DFT results

PET-OMat-S (machine-learned potential) predicts that a Pb_{Cu} center in Cu2CdGeS3Te (space group Cm) (sublattice concentration 1/8) has a substitutional energy of 0.74 eV. SevenNet-0 (machine-learned potential) predicts that an Al_{Si} center in CuInSiSe4 (space group I-4) (sublattice concentration 1/5) has a substitutional energy of -0.89 eV. HSE06 hybrid DFT gives a Ge_{S} center in zinc-blende beryllium monosulfide (space group F-43m) (sublattice concentration 1/27) a substitutional energy of 6.08 eV. r2SCAN meta-GGA predicts that a Cl_{C} center (site 5 of 6) in Cr3Ta2NbC6 (space group P3m1) (sublattice concentration 1/24) (remark: doubtful) has a substitutional energy of 1.88 eV.